B3LYP-D4/C-PCM predicts that the second intermediate in the aqueous oxidation of the Ge-Si bond of GeH(SiH3)2-SiH3 (a cluster model of SiGe) by HO2⁻ (3 further explicit waters, etchant at 1 mol/L, multistep oxidation; at this point: with the bond broken and nothing in its place) has a germanium–silicon separation along the bond to the leaving group of 4.248 Å.

hybrid DFT (HSE06) gives S on O's site in alpha-Ga2O3 (R-3c) (remark: this charge state isn't settled) a minimum S–O interatomic distance in charge state +6 of 1.53 Å, a S displacement from the ideal lattice site, charge state +6 of 1.39 Å, a minimum S–O interatomic distance in charge state +5 of 1.52 Å, a S displacement from the ideal lattice site, charge state +5 of 1.47 Å, a minimum S–Ga interatomic distance in charge state 0 of 2.16 Å and a S displacement from the ideal lattice site, charge state 0 of 0.10 Å.

RPBE//r²SCAN+rVV10 gives the etch step CHF3(g) → CHF (on 1 N) + 2 F (each on 1 Si), with the surface's Si-N parted (CHF3 breaking its C-F bond) on bare β-Si3N4(0001) (1.50 nm² cell) (remark: not checked against measurements; the surface is metastable, as it has a lower form) a reaction energy from separated reactants to product of -4.60 eV.

LAK on r²SCAN geometries gives the 24 Ga atoms in low-density amorphous structure of InGaZnO4 at 5.53 grams per cubic centimetre (defect-free quenched configuration #5) (remark: such values missed their lab check; a learned potential made the glass) an average absolute nuclear quadrupole coupling constant C_Q of ⁷¹Ga across all sites of 17.3 MHz, an average magnitude of C_Q(⁷¹Ga) for the 21 Ga atoms bonded to 4 O of 17.5 MHz and an average magnitude of C_Q(⁷¹Ga) for the 3 Ga atoms bonded to 5 O of 16.1 MHz.

PBE0-D3(BJ)//ωB97X-D3(BJ) gives gaseous SiF3(Me-amd) (name: (N,N'-dimethylacetamidinato)trifluorosilane) (remark: not checked against measurements; the ion is at best metastable) a vertical detachment energy of the anion of 1.40 eV.

TASK on r²SCAN geometries predicts that Si (Fd-3m) doped with 0.781 at.% substitutional Bi (3.9×10²⁰ cm⁻³) (periodically repeated neutral dopants, lattice constants fixed at the undoped r2SCAN values, no SOC) (remark: not checked against measurements) has a folding-corrected band slope dE/dk at the Fermi surface relative to the undoped band's of 0.99, a Fermi-surface spectral weight of the unfolded band of 78 %, a Bi band character at EF of 5.8 % and a Fermi-surface band character from the original atom on the dopant site, before substitution of 0.8 %.

harmonic transition-state theory on r²SCAN+rVV10//rev-vdW-DF2 gives the reaction C6H6* → cyclo[CCHCHCHCHCH]* + H* on Si-terminated hexagonal MoSi2(10-11) (remark: the same calculation in rev-vdW-DF2 missed its lab check on barriers) a log10 of the rate constant of the forward reaction in s⁻¹ at 200 °C of 3.9, a log10 of the rate constant of the forward reaction in s⁻¹ at 300 °C of 5.3, a log10 of the rate constant of the forward reaction in s⁻¹ at 400 °C of 6.3, a log₁₀(k_−1/s⁻¹), reverse step, per site with θ = 1 for each reacting adsorbate, T = 300 °C of 1.5 and a log10 of the reactive sticking probability at 300 °C of -5.6.

r²SCAN+rVV10 gives the reaction GaCl3(g) → GaCl2* + Cl* (dissociative adsorption; GaCl2 goes to the N rest atom and Cl to the Ga adatom) at an adatom and the nearest rest atom (bare Ga and bare N) on clean GaN(000-1)-2×2 with Ga adatoms (1.05 nm² cell) (remark: not checked against measurements) a precursor-state adsorption energy before reaction (negative = bound) of -4.42 eV and a reaction energy relative to the separated reactants of -4.54 eV.